Task: estimate the hybrid DFT (HSE06) result for a two-dimensional crystal of tetragonal Cu<sub>2</sub>MoSe<sub>4</sub> in I-42m (thickness 1 layer).
Answer: computed smallest direct gap 2.135 eV

Q: What does DFT-PBEsol give for a Ga substitutional on Si (Ga<sub>Si</sub>) in orthorhombic HfPtSi in Pnma (1 of 8 replaced)?
A: The substitution energy is 0.83 eV.